{"compound": "Mg2Se4Sn", "space_group": "Fd-3m", "method": "MACE-MPA-0 (machine-learned potential)", "remark": "without LO-TO splitting", "highest optical phonon frequency at Γ [cm^-1]": 254}
{"compound": "LaGa2", "space_group": "P6/mmm", "system": "-2% uniaxial strain along [1-100]", "method": "HSE06", "remark": "without LO-TO splitting", "highest optical phonon frequency at Γ [cm^-1]": 261}
{"compound": "As2P3TeY6", "space_group": "C2/m", "method": "MACE-MPA-0 (machine-learned potential)", "remark": "without LO-TO splitting", "highest optical phonon frequency at Γ [cm^-1]": 282}
{"compound": "CdMgO4Zn2", "space_group": "Pmm2", "method": "MACE-MPA-0 (machine-learned potential)", "remark": "without LO-TO splitting", "highest optical phonon frequency at Γ [cm^-1]": 517}
{"compound": "Cs2MgSi", "space_group": "Cmcm", "method": "MACE-MPA-0 (machine-learned potential)", "remark": "without LO-TO splitting", "highest optical phonon frequency at Γ [cm^-1]": 336}
{"compound": "PSbSiZn", "space_group": "Cc", "method": "MACE-MPA-0 (machine-learned potential)", "remark": "without LO-TO splitting", "highest optical phonon frequency at Γ [cm^-1]": 410}
{"compound": "CrFe2NZn", "space_group": "P4/mmm", "method": "SevenNet-0 (machine-learned potential)", "remark": "without LO-TO splitting", "highest optical phonon frequency at Γ [cm^-1]": 567}
{"compound": "scheelite-type calcium selenate", "method": "PBEsol", "remark": "without LO-TO splitting", "highest optical phonon frequency at Γ [cm^-1]": 831}